orthorhombic BeZnO2 [Pmn21]; DFT (PBE); V/N 9.4 Å3/atom